Computed values

| Crystal | Symmetry | Case | Functional | Computed bandgap energy [eV] |
|---|---|---|---|---|
| MoPAs | C2/m | (110) surface, 11.8 Å film | r²SCAN | 0.00 |
| Ga3BP4 | Pmm2 | - | AM05 | 0.84 |
| monoclinic V$_{2}$MoTe$_{6}$ | C2/m | 2D sheet, thickness of 2 layers | r²SCAN+rVV10 | 0.00 |
| monoclinic MoOI$_{3}$Cl | Cm | - | LDA | 0.00 |
| triclinic Ge$_{3}$Se$_{5}$O | P1 | - | HSE06 | 1.99 |
| rhombohedral BaSrBiAt | R3m | - | HSE06 | 1.41 |
| monoclinic BiSO$_{3}$F(100) | P2$_{1}$/m | slab thickness = 9.1 Å | HSEsol+SOC | 3.98 |
| tetragonal Hf$_{4}$MoPd(110) | P4/mmm | slab thickness = 4.7 Å | HSE06 | 0.00 |
| trigonal PbAl$_{2}$ZrO$_{6}$(11-20) | P-3m1 | slab thickness = 5.2 Å | PBEsol | 1.68 |
| orthorhombic BaIrIn$_{2}$(110) | Cmcm | slab thickness = 12.3 Å | r²SCAN+D3(BJ)-ATM | 0.00 |
| orthorhombic Nb$_{6}$Mo$_{5}$Ru(001) | Immm | slab thickness = 6.8 Å | r²SCAN+D3(BJ)-ATM | 0.00 |
| TiVGe | P4/nmm | - | r²SCAN+rVV10 | 0.00 |
| tetragonal LaRhNiAl$_{2}$(100) | P4/nmm | slab thickness = 6.4 Å | BEEF-vdW | 0.00 |
| tetragonal MnFe$_{3}$Ni$_{2}$(110) | P4mm | slab thickness = 8.0 Å | HSE12s | 0.00 |
| tetragonal Rh$_{4}$Cu | I4/m | - | HSE06 | 0.00 |
| In5P4As | R-3m | (11-20) surface, 7.7 Å film | HSE06 | 0.00 |